First-principles data

PBE gives nitrogen on the oxygen site (NO) (site 1 of 2) in rhombohedral Li2 O6 W1 Zr1 [R3] (N doping level: 16.7%) a lattice constant a of 5.251 Å, a lattice constant c of 14.12 Å, a mean distance from the doped site to its 4 nearest neighbours of 2.229 Å and a change in volume per atom of 1.999 %.